formula; space group; theory; result
Bi3OsO7; P21; r2SCAN; "d_NN(Os–O) 1.94 Å; d_NN(Bi–O) 2.17 Å"
rhombohedral Sm2Co5Ga2; R-3m; r2SCAN; "d_NN(Co–Ga) 2.45 Å; nearest-neighbour spacing d(Co–Co) 2.46 Å; d_NN(Sm–Co) 2.91 Å; d_NN(Sm–Ga) 3.02 Å"
Rb2Y2SeS3; P3m1; r2SCAN+rVV10; "d_NN(Y–S) 2.77 Å; d_NN(Y–Se) 2.86 Å; d_NN(Rb–S) 3.30 Å"
BaNiSi3; Cmcm; r2SCAN; "d_NN(Ni–Si) 2.33 Å; d_NN(Ba–Si) 3.25 Å"
Ca4Al3Si; Pmm2; r2SCAN; "d_NN(Al–Si) 2.57 Å; nearest-neighbour spacing d(Al–Al) 2.61 Å; d_NN(Ca–Al) 3.20 Å; d_NN(Ca–Si) 3.21 Å"
Ca2FeAgN; P4/mmm; r2SCAN; "d_NN(Fe–N) 1.83 Å; d_NN(Ca–N) 2.53 Å; d_NN(Ca–Ag) 3.12 Å"
rhombohedral Rb3Dy3HfSe8; R-3m; r2SCAN+rVV10; "d_NN(Hf–Se) 2.71 Å; d_NN(Dy–Se) 2.84 Å; d_NN(Rb–Se) 3.39 Å"
orthorhombic CeYSe3; Cmcm; r2SCAN+rVV10; "d_NN(Y–Se) 2.77 Å; d_NN(Ce–Se) 2.93 Å"
K3Sm2ErO6; C2/m; r2SCAN; "d_NN(Er–O) 2.29 Å; d_NN(Sm–O) 2.37 Å; d_NN(K–O) 2.77 Å"
tetragonal NiPt2Au; P4mm; r2SCAN; "d_NN(Ni–Pt) 2.57 Å; d_NN(Ni–Au) 2.68 Å; nearest-neighbour spacing d(Pt–Pt) 2.78 Å"
monoclinic BaAc2Pu3Te6; C2/m; r2SCAN+rVV10; "d_NN(Pu–Te) 3.17 Å; d_NN(Ac–Te) 3.33 Å; d_NN(Ba–Te) 3.38 Å"
rhombohedral Ag3CrTi3S8; R-3m; r2SCAN; "d_NN(Cr–S) 2.42 Å; d_NN(Ti–S) 2.46 Å; d_NN(Ag–S) 2.77 Å"